Simulation summary

Within optB88-vdW//rev-vdW-DF2, the reaction Mo(C6H6)2* → Mo(cyclo[CCHCHCHCHCH])(C6H6)* + H* on Mo(110) precovered with 4.6 NH per nm² (lateral cell area: 1.75 nm²) (remark: the same calculation in rev-vdW-DF2 missed its lab check on clean surfaces' barriers) is found to have an energy barrier for the surface reaction from the adsorbed initial state of 0.94 eV and a transition-state destabilization relative to the clean surface, both energies referenced to the gas (positive = less stable) of 0.81 eV.

Within optB88-vdW//rev-vdW-DF2, the reaction SiF2CH3(a) → SiFCH3(a) + F(a) on IrSi(011), Si termination, b < a < c axis convention (remark: the same calculation in rev-vdW-DF2 missed its lab check) is found to have an energy barrier for the surface reaction from the adsorbed initial state of 0.07 eV.

Within optB88-vdW//rev-vdW-DF2, AlH3F_ads → AlH3_ads + F_ads on aluminum-terminated Al3Ta(110) (remark: the same calculation in rev-vdW-DF2 missed its lab check; only an estimate, as no saddle converged) is found to have an energy barrier for the surface reaction from the adsorbed initial state of 0.18 eV.

SiCl* → Cl* + Si* on Ni-terminated δ-Ni2Si(100) (b < a < c setting) was studied in optB88-vdW//rev-vdW-DF2 (remark: the same calculation in rev-vdW-DF2 missed its lab check; the saddle is mainly another motion than the bond's breaking), where its energy barrier for the surface reaction from the adsorbed initial state equals 0.35 eV.